DFT results

Crystal & System & Theory & Remark & Lowest unoccupied level of the slab (after the step, with any gaseous product gone, relative to vacuum) [eV] \\
\hline
Si(111) with hydrogen termination & reaction GeH3SiH3(g) + H* → SiH3* + GeH4(g) (exchange with a surface group; the molecule's Si atom gives one of its own H atoms to the leaving group, and takes the surface's) at a surface Si atom, 1.15 nm² cell & HSE06-D3(BJ)//r2SCAN+rVV10 & its k-points omit Γ, so the gap may be too wide & -3.55 \\